Calculated properties

crystal; space group; case; method; remark; result; expt.
rock-salt PbSe; Fm-3m; initial structure: Pnma; rev-vdW-DF2; -; "ρ_calc 8.099 g/cc; mean distance to the closest neighbouring atom 3.084 Å; cell parameter a 6.168 Å; minimum Pb–neighbor distance d_min 3.084 Å"; density 8.1 g/cm³ (clausthalite, 288 K), a = 6.147 Å (300 K)
In2GaP3; Imm2; +4.5% shear strain between [010] and [001]; PBEsol; without LO-TO splitting; maximum zone-center phonon frequency (no LO-TO splitting) 363 cm-1; -
titanium vanadium silicide (TiVSi2); Pmmm; -; PET-MAD-S 1.6 (machine-learned potential); -; mean atomic volume 13.6 Å3/atom; -
ordered W0.8Mo0.2N; P-6m2; +0.5% [0001] uniaxial strain; PBEsol; -; mean atomic volume 10.1 Å3/atom; -